Simulation summary

[PBE] trigonal Cu2InAlO4 (space group P-3m1, no. 164): cell parameter a = 3.104 Å, unit-cell parameter c = 11.65 Å, crystal density = 5.690 g/cm3, mean distance to the closest neighbouring atom = 1.917 Å
[r²SCAN] trigonal Zn8S5Se3 (space group P3m1, no. 156): cell parameter a = 3.879 Å, unit-cell parameter c = 25.43 Å, crystal density = 4.611 g/cm3, mean distance to the closest neighbouring atom = 2.357 Å, minimum first-shell coordination distance d_min of Zn = 2.326 Å, maximum first-shell Zn–neighbour separation r_max = 2.458 Å
[PBE] orthorhombic Pt2SiGe (space group Pmc2_1, no. 26), (001) in-plane biaxial strain of -0.5%: cell parameter a = 3.671 Å, cell parameter along the b axis = 6.072 Å, unit-cell parameter c = 5.772 Å, crystal density = 12.67 g/cm3, mean distance to the closest neighbouring atom = 2.449 Å, minimum first-shell coordination distance d_min of Pt = 2.407 Å
[PBEsol] monoclinic ScInYGaN4 (space group P2/m, no. 10), ε_[100] = -0.8%, uniaxial: cell parameter a = 5.599 Å, cell parameter along the b axis = 3.213 Å, unit-cell parameter c = 5.666 Å, crystal density = 6.475 g/cm3, mean distance to the closest neighbouring atom = 2.212 Å, minimum first-shell coordination distance d_min of In = 2.229 Å